First-principles data

With r2SCAN+rVV10, we obtain for a W(110) (Im-3m)/rhombohedral Sb₂Te₂Se(0001) stack a shortest distance across of 2.68 Å and an interface dipole of 0.57 eV. With r2SCAN+rVV10, we obtain for Fm-3m LaH2(111) on P63/mmc TlInS2(0001) a shortest distance across of 2.84 Å and an interface dipole of -0.40 eV. With r2SCAN+rVV10, we obtain for a monoclinic Pd₅B₂(100)/orthorhombic MgTi₂O₅(001) stack a shortest distance across of 1.36 Å and an interface dipole of 2.01 eV. Calculations on a hexagonal MoP(10-10)/tetragonal TeO₂(110) stack with r2SCAN+rVV10 yield a shortest distance across of 1.51 Å and an interface dipole of 0.89 eV. With r2SCAN+rVV10, we obtain for a hexagonal PtSb(10-10)/orthorhombic CdP₂(100) stack a shortest distance across of 2.57 Å and an interface dipole of 0.57 eV. Calculations on a cubic Ti₃AlN(110)/cubic Sc₄C₃(110) stack with r2SCAN+rVV10 yield a shortest distance across of 2.05 Å. With r2SCAN+rVV10, we obtain for a cubic PrHg(100)/orthorhombic GeS(001) stack a shortest distance across of 2.79 Å and an interface dipole of -1.07 eV. Calculations on a cubic LaPd₃(100)/rhombohedral KSmS₂(10-14) stack with r2SCAN+rVV10 yield a shortest distance across of 2.70 Å and an interface dipole of 1.27 eV.